{"formula": "V₅S₈", "sg": "#12", "xc": "r²SCAN", "net moment [μB per atom]": 0.00}
{"formula": "LaAu₈Zn₄", "sg": "#139", "xc": "r²SCAN", "plasma frequency [eV]": 5.49, "rms Fermi velocity [×10⁵ m/s]": 7.96, "resistivity times mean free path [×10⁻¹⁶ Ω m²]": 13.5, "lowest plasma frequency [eV]": 5.39, "highest plasma frequency [eV]": 5.54, "resistivity times mean free path along best axis [×10⁻¹⁶ Ω m²]": 13.5}